First-principles data

Q: What does r²SCAN give for cubic Li2RaBaH6 (Fm-3m, #225)?
A: The formation energy per atom is -0.59 eV atom⁻¹.